thortveitite (Sc2Si2O7) in #12, substitutional Ta impurity at the Sc site, 1 in every 6 substituted; DFT-r2SCAN; total magnetic moment per cell: 2 μ_B